a-InZnO (In:Zn = 5:1), O atom (bonded to 4 In at 2.10 to 2.46 Å), quenched structure 2, no defects by r2SCAN with semicore states (remark: such values missed their lab check; a learned potential made the glass) -> nuclear quadrupole coupling constant C_Q of ¹⁷O -1.85 MHz
underdense amorphous InGaZnO4 of density 5.53 g/cm³, O atom (neighbours Ga at 1.80 Å (which has 3 O), Ga at 1.96 Å (4 O), Zn at 2.13 Å (5 O); 2.98 Å from the defect) at an O vacancy holding one H (charge -1; as H on metal; the missing O was bonded to 2 In, 1 Ga and 1 Zn; nearest metals Zn at 1.9 Å, Ga at 2.0 Å, In at 2.6 Å, In at 2.8 Å and Ga at 3.2 Å) by LAK on r2SCAN geometries (remark: such values missed their lab check; a learned potential made the glass; metals trap two of the electrons, and in HSE06 such forms are almost never as stable as charge +1) -> nuclear quadrupole coupling constant C_Q of ¹⁷O 4.49 MHz, quadrupole asymmetry parameter η 0.77
amorphous In-Ga oxide (In:Ga = 1:1), O atom (neighbours Ga at 1.87 Å (which has 4 O), Ga at 1.88 Å (4 O), Ga at 1.91 Å (3 O); 3.16 Å from the defect) at an O vacancy (charge 0; the missing O was bonded to 2 In and 1 Ga; nearest metals Ga at 1.5 Å, In at 1.7 Å, In at 2.7 Å, Ga at 3.1 Å and Ga at 3.2 Å) by LAK on r2SCAN geometries (remark: such values missed their lab check; a learned potential made the glass) -> nuclear quadrupole coupling constant C_Q of ¹⁷O 4.68 MHz, quadrupole asymmetry parameter η 0.66
amorphous 3:2:1 indium-gallium-zinc oxide, O atom (bonded to 2 Ga and 1 Zn; 2.47 Å from the defect) at interstitial H (charge -1; as H on metal; nearest metals Ga at 1.8 Å, In at 2.0 Å, Zn at 2.4 Å, In at 2.5 Å and Ga at 2.8 Å) by LAK on r2SCAN geometries (remark: such values missed their lab check; a learned potential made the glass; usually not the lowest form at this charge; includes a lasting rearrangement of the glass; the sign means little, as η is near 1) -> nuclear quadrupole coupling constant C_Q of ¹⁷O -3.53 MHz